First-principles data

ordered Hf0.5Zr0.5O2 (Cmmm, no. 65), Au interstitial by DFT (r2SCAN) => Bader charge of the Au atom in charge state +5 1.59 e, Bader charge of the Au atom in charge state +4 1.28 e, Bader charge of the Au atom in charge state +3 1.04 e, Bader charge of the Au atom in charge state +1 0.29 e, Bader charge of the Au atom in charge state -1 -0.51 e
ordered Mg0.5Zn0.5O (Pmc2_1, no. 26), Au-on-Mg substitution, an ordered alloy by DFT (r2SCAN) => Bader charge of the Au atom in charge state +2 1.11 e, Bader charge of the Au atom in charge state 0 0.61 e, Bader charge of the Au atom in charge state -1 0.25 e
Dy2O3 (Ia-3), Au on Dy's site, on the 24d site with 6 O neighbours at a mean 2.28 Å by DFT (r2SCAN) => Bader charge of the Au atom in charge state +2 1.58 e, Bader charge of the Au atom in charge state 0 1.12 e, Bader charge of the Au atom in charge state -2 0.31 e, Bader charge of the Au atom in charge state -4 -0.67 e
Al3YN4 (Cm, no. 8), Au-on-Al substitution, an ordered alloy, on the 2a site with 4 N neighbours at a mean 1.96 Å by DFT (r2SCAN) => Bader charge of the Au atom in charge state +4 0.49 e, Bader charge of the Au atom in charge state +3 0.21 e, Bader charge of the Au atom in charge state -1 0.14 e, Bader charge of the Au atom in charge state -2 -0.04 e